With r²SCAN, we obtain for an In atom (bonded to 4 O; to 5 O without the defect; 2.27 Å from the defect) at an O vacancy (charge 0; the missing O was bonded to 3 In; nearest metals In at 1.9 Å, In at 1.9 Å, In at 2.3 Å, Zn at 3.5 Å and Zn at 3.5 Å) in amorphous In-Ga-Zn-O (In:Ga:Zn = 3:1:2) (remark: such values missed their lab check, which had only other elements; a learned potential made the glass) a quadrupole coupling C_Q of ¹¹⁵In of -167 MHz and a field-gradient asymmetry η of 0.65.
Calculations on an In atom (bonded to 6 O at 2.10 to 2.29 Å) in amorphous In-Ga-Zn-O (In:Ga:Zn = 3:2:1) (defect-free, melt-quenched sample 7) with LAK on r²SCAN geometries (remark: such values missed their lab check, which had only other elements; a learned potential made the glass) yield a quadrupole coupling C_Q of ¹¹⁵In of -161 MHz.
With r²SCAN, we obtain for an In atom (bonded to 5 O; 2.76 Å from the defect) at interstitial H (charge -1; as H on metal; nearest metals In at 1.8 Å, Zn at 2.2 Å, In at 2.8 Å, In at 3.2 Å and In at 3.2 Å) in amorphous In-Ga-Zn-O (In:Ga:Zn = 10:1:1) (remark: such values missed their lab check, which had only other elements; a learned potential made the glass; usually not the lowest form at this charge; includes a lasting rearrangement of the glass; the sign means little, as η is near 1) a quadrupole coupling C_Q of ¹¹⁵In of 279 MHz and a field-gradient asymmetry η of 0.96.
With LAK on r²SCAN geometries, we obtain for an In atom (bonded to 5 O; 3.96 Å from the defect) at an O vacancy holding one H (charge +1; as H on metal; the missing O was bonded to 2 In and 1 Ga; nearest metals In at 2.0 Å, Ga at 2.0 Å, In at 2.1 Å, Ga at 3.2 Å and Zn at 3.6 Å) in amorphous In-Ga-Zn oxide (In:Ga:Zn = 2:1:2) (remark: such values missed their lab check, which had only other elements; a learned potential made the glass; includes a lasting rearrangement of the glass; the sign means little, as η is near 1) a quadrupole coupling C_Q of ¹¹⁵In of -148 MHz.
With r²SCAN, we obtain for an In atom (bonded to 5 O; 3.90 Å from the defect) at an O vacancy holding two H (charge 0; as two H on metals; the missing O was bonded to 2 In and 1 Zn; nearest metals Zn at 2.0 Å, In at 2.2 Å, In at 2.5 Å, Zn at 2.7 Å and In at 3.5 Å) in amorphous In-Zn oxide (In:Zn = 5:1) (remark: such values missed their lab check, which had only other elements; a learned potential made the glass; includes a lasting rearrangement of the glass) a quadrupole coupling C_Q of ¹¹⁵In of 214 MHz and a field-gradient asymmetry η of 0.87.
With r²SCAN with semicore states, we obtain for an In atom (bonded to 4 O at 2.09 to 2.13 Å) in In₂O₃ (amorphous) (defect-free, melt-quenched sample 6) (remark: such values missed their lab check, which had only other elements; a learned potential made the glass; the sign means little, as η is near 1) a quadrupole coupling C_Q of ¹¹⁵In of -305 MHz.
Calculations on an In atom (bonded to 6 O; 2.58 Å from the defect) at interstitial H (charge +1; as a hydroxyl; nearest metals In at 2.4 Å, In at 2.6 Å, In at 2.7 Å, Ga at 2.8 Å and Ga at 2.8 Å) in amorphous In-Ga-Zn-O (In:Ga:Zn = 4:1:1) with HSE06 on r²SCAN geometries (remark: such values missed their lab check, which had only other elements; a learned potential made the glass; includes a lasting rearrangement of the glass) yield a quadrupole coupling C_Q of ¹¹⁵In of -52 MHz.
With LAK on r²SCAN geometries, we obtain for an In atom (bonded to 6 O; 3.71 Å from the defect) at interstitial H (charge -1; as H on metal; nearest metals In at 1.8 Å, In at 2.1 Å, In at 2.4 Å, Zn at 3.0 Å and Zn at 3.1 Å) in amorphous In-Zn oxide (In:Zn = 2:1) (remark: such values missed their lab check, which had only other elements; a learned potential made the glass; usually not the lowest form at this charge) a quadrupole coupling C_Q of ¹¹⁵In of 273 MHz.
With LAK on r²SCAN geometries, we obtain for an In atom (bonded to 6 O; 3.90 Å from the defect) at an O vacancy (charge 0; the missing O was bonded to 3 Ga; nearest metals Ga at 1.9 Å, Ga at 2.2 Å, Ga at 2.4 Å, Ga at 2.6 Å and Ga at 3.9 Å) in amorphous oxide of In and Ga in the atomic ratio 1:5 (remark: such values missed their lab check, which had only other elements; a learned potential made the glass; the sign means little, as η is near 1) a quadrupole coupling C_Q of ¹¹⁵In of 147 MHz.
With r²SCAN, we obtain for an In atom (bonded to 5 O; 3.55 Å from the defect) at an O vacancy holding one H (charge +1; as H on metal; the missing O was bonded to 2 In and 2 Zn; nearest metals Zn at 1.8 Å, In at 2.2 Å, In at 2.2 Å, Zn at 2.9 Å and Zn at 3.5 Å) in amorphous In-Ga-Zn-O (In:Ga:Zn = 5:1:3) (remark: such values missed their lab check, which had only other elements; a learned potential made the glass) a quadrupole coupling C_Q of ¹¹⁵In of -158 MHz and a field-gradient asymmetry η of 0.79.
With LAK on r²SCAN geometries, we obtain for an In atom (bonded to 5 O; 2.54 Å from the defect) at interstitial H (charge +1; as a hydroxyl; nearest metals In at 2.5 Å, In at 2.7 Å, Ga at 2.7 Å, In at 2.7 Å and In at 2.9 Å) in amorphous oxide of In and Ga in the atomic ratio 2:1 (remark: such values missed their lab check, which had only other elements; a learned potential made the glass) a quadrupole coupling C_Q of ¹¹⁵In of 259 MHz.
Calculations on an In atom (with a share of the trapped electrons; neighbours O at 2.08, 2.16 and 2.19 Å; H at 2.24 Å; nearest metal Zn at 2.56 Å; 1.97 Å from the defect) at an O vacancy with one H 3.7 Å away (charge -1; as H on metal; the missing O was bonded to 2 In and 2 Zn; the metals nearest to the vacant site are Zn at 1.8 Å, In at 2.0 Å, Zn at 2.3 Å, In at 2.7 Å and In at 3.4 Å) in amorphous In-Ga-Zn-O (In:Ga:Zn = 5:1:6) with r²SCAN (remark: such values missed their lab check, which had only other elements; a learned potential made the glass; it may ionize in a larger cell; metals trap two of the electrons, and in HSE06 such forms are almost never as stable as charge +1) yield a quadrupole coupling C_Q of ¹¹⁵In of 253 MHz and a field-gradient asymmetry η of 0.84.
With r²SCAN, we obtain for an In atom (bonded to 6 O; 3.05 Å from the defect) at interstitial H (charge -1; as a hydroxyl; nearest metals Zn at 2.2 Å, In at 2.4 Å, Zn at 2.4 Å, Zn at 2.7 Å and Zn at 3.0 Å) in amorphous In-Ga-Zn oxide (In:Ga:Zn = 1:1:2) (remark: such values missed their lab check, which had only other elements; a learned potential made the glass; it may ionize in a larger cell; metals trap two of the electrons, and in HSE06 such forms are almost never as stable as charge +1) a quadrupole coupling C_Q of ¹¹⁵In of 145 MHz and a field-gradient asymmetry η of 0.25.
With HSE06 on r²SCAN geometries, we obtain for an In atom (bonded to 5 O; 2.89 Å from the defect) at an O vacancy (charge +2; the missing O was bonded to 2 In, 1 Ga and 1 Zn; nearest metals In at 2.3 Å, Zn at 2.3 Å, In at 2.9 Å, Ga at 2.9 Å and Ga at 3.4 Å) in amorphous In-Ga-Zn-O (In:Ga:Zn = 2:3:1) (remark: such values missed their lab check, which had only other elements; a learned potential made the glass) a quadrupole coupling C_Q of ¹¹⁵In of 202 MHz.
Calculations on an In atom (bonded to 5 O; 2.86 Å from the defect) at interstitial H (charge -1; as H on metal; nearest metals Ga at 1.6 Å, In at 2.1 Å, In at 2.9 Å, Zn at 3.4 Å and Ga at 3.7 Å) in amorphous In-Ga-Zn oxide (In:Ga:Zn = 2:1:3) with r²SCAN (remark: such values missed their lab check, which had only other elements; a learned potential made the glass; usually not the lowest form at this charge; includes a lasting rearrangement of the glass; the sign means little, as η is near 1) yield a quadrupole coupling C_Q of ¹¹⁵In of -248 MHz and a field-gradient asymmetry η of 0.98.
With r²SCAN, we obtain for an In atom (bonded to 5 O; to 6 O without the defect; 2.75 Å from the defect) at an O vacancy (charge +2; the missing O was bonded to 4 In; nearest metals In at 2.2 Å, In at 2.4 Å, In at 2.7 Å, In at 2.7 Å and In at 3.3 Å) in amorphous In-Ga oxide (In:Ga = 3:1) (remark: such values missed their lab check, which had only other elements; a learned potential made the glass; includes a lasting rearrangement of the glass) a quadrupole coupling C_Q of ¹¹⁵In of -304 MHz and a field-gradient asymmetry η of 0.42.
Calculations on an In atom (bonded to 6 O; to 5 O without the defect; 2.55 Å from the defect) at interstitial H (charge +1; as a hydroxyl; nearest metals In at 2.3 Å, In at 2.6 Å, In at 2.7 Å, In at 2.9 Å and In at 3.3 Å) in amorphous In-Ga-Zn-O (In:Ga:Zn = 3:1:1) with r²SCAN (remark: such values missed their lab check, which had only other elements; a learned potential made the glass; includes a lasting rearrangement of the glass) yield a quadrupole coupling C_Q of ¹¹⁵In of 190 MHz and a field-gradient asymmetry η of 0.33.
Calculations on an In atom (bonded to 5 O; 2.76 Å from the defect) at interstitial H (charge -1; as a hydroxyl; nearest metals Zn at 2.3 Å, Ga at 2.6 Å, In at 2.7 Å, In at 2.7 Å and In at 2.8 Å) in amorphous In-Ga-Zn oxide (In:Ga:Zn = 1:2:1) with r²SCAN (remark: such values missed their lab check, which had only other elements; a learned potential made the glass; metals trap two of the electrons, and in HSE06 such forms are almost never as stable as charge +1; includes a lasting rearrangement of the glass; the sign means little, as η is near 1) yield a quadrupole coupling C_Q of ¹¹⁵In of -256 MHz and a field-gradient asymmetry η of 0.99.
Calculations on an In atom (bonded to 6 O; 2.57 Å from the defect) at an O vacancy with one H 4.0 Å away (charge -1; as H on metal; the missing O was bonded to 2 In and 1 Ga; the metals nearest to the vacant site are Zn at 1.7 Å, In at 2.0 Å, In at 2.5 Å, Zn at 3.0 Å and Ga at 3.5 Å) in non-crystalline InGaZnO₄ formed by cooling at 270 kelvin per picosecond with r²SCAN (remark: such values missed their lab check, which had only other elements; a learned potential made the glass; it may ionize in a larger cell; metals trap two of the electrons, and in HSE06 such forms are almost never as stable as charge +1; the sign means little, as η is near 1) yield a quadrupole coupling C_Q of ¹¹⁵In of -305 MHz and a field-gradient asymmetry η of 0.99.
With HSE06 on r²SCAN geometries, we obtain for an In atom (bonded to 5 O; 3.67 Å from the defect) at an O vacancy holding one H (charge +1; as H on metal; the missing O was bonded to 3 Ga; nearest metals Ga at 1.8 Å, Ga at 2.0 Å, Ga at 2.5 Å, Ga at 3.4 Å and In at 3.6 Å) in amorphous In-Ga-Zn-O (In:Ga:Zn = 1:4:1) (remark: such values missed their lab check, which had only other elements; a learned potential made the glass) a quadrupole coupling C_Q of ¹¹⁵In of -320 MHz.
Calculations on an In atom (bonded to 5 O; 2.54 Å from the defect) at an O vacancy holding two H (charge +2; as one H on metal and a hydroxyl; the missing O was bonded to 2 Ga; nearest metals Ga at 1.8 Å, Ga at 2.0 Å, Ga at 2.7 Å, In at 3.3 Å and In at 3.5 Å) in amorphous oxide of In and Ga in the atomic ratio 1:2 with LAK on r²SCAN geometries (remark: such values missed their lab check, which had only other elements; a learned potential made the glass) yield a quadrupole coupling C_Q of ¹¹⁵In of 297 MHz.
Calculations on an In atom (bonded to 6 O; 2.49 Å from the defect) at interstitial H (charge -1; as a hydroxyl; nearest metals In at 2.5 Å, In at 2.5 Å, In at 2.6 Å, In at 2.8 Å and Ga at 3.0 Å) in amorphous oxide of In and Ga in the atomic ratio 1:1 with LAK on r²SCAN geometries (remark: such values missed their lab check, which had only other elements; a learned potential made the glass; metals trap two of the electrons, and in HSE06 such forms are almost never as stable as charge +1; includes a lasting rearrangement of the glass) yield a quadrupole coupling C_Q of ¹¹⁵In of -228 MHz.
Calculations on an In atom (neighbours O at 2.13, 2.19, 2.20, 2.23 and 2.25 Å; H at 1.79 Å; nearest metal In at 2.93 Å; 1.79 Å from the defect) at an O vacancy holding two H (charge 0; as two H on metals; the missing O was bonded to 1 In, 2 Ga and 1 Zn; nearest metals Ga at 1.7 Å, Zn at 1.8 Å, In at 2.2 Å, Ga at 3.1 Å and In at 3.7 Å) in amorphous In-Ga-Zn-O (In:Ga:Zn = 2:1:1) with HSE06 on r²SCAN geometries (remark: such values missed their lab check, which had only other elements; a learned potential made the glass) yield a quadrupole coupling C_Q of ¹¹⁵In of 220 MHz and a field-gradient asymmetry η of 0.54.
With LAK on r²SCAN geometries, we obtain for an In atom (with a share of the trapped electrons; neighbours O at 2.11, 2.31, 2.34 and 2.34 Å; nearest metal Zn at 2.61 Å; 2.2 Å from the defect) at an O vacancy holding one H (charge -1; as H on metal; the missing O was bonded to 1 In and 3 Zn; nearest metals Zn at 1.9 Å, Zn at 2.1 Å, Zn at 2.1 Å, In at 2.2 Å and Zn at 3.1 Å) in amorphous oxide of In and Zn in the atomic ratio 1:3 (remark: such values missed their lab check, which had only other elements; a learned potential made the glass; it may ionize in a larger cell; metals trap two of the electrons, and in HSE06 such forms are almost never as stable as charge +1) a quadrupole coupling C_Q of ¹¹⁵In of -259 MHz and a field-gradient asymmetry η of 0.34.